Compound & System & Method & Remark & ⁹¹Zr principal hyperfine coupling constant of smallest magnitude [MHz] & ⁹¹Zr principal hyperfine coupling constant of intermediate magnitude [MHz] & ⁹¹Zr hyperfine interaction tensor eigenvalue of greatest magnitude [MHz] \\
\hline
alpha-quartz silica & complex formed by a substitutional C impurity at the Si site and a substitutional Zr impurity at the Si site (C(Si)–Zr(Si)), charge -1, spin 1/2, about C1 symmetry, nucleus: Zr with 5 O at 1.94 to 2.13 Å, part of the defect, 3.04 Å from the atom with the most spin & HSE & a lower, rearranged state exists; the isotropic part is numerically unsure by about 3 MHz; the isotropic part lacks core polarization & -26.6 & -27.3 & -36.2 \\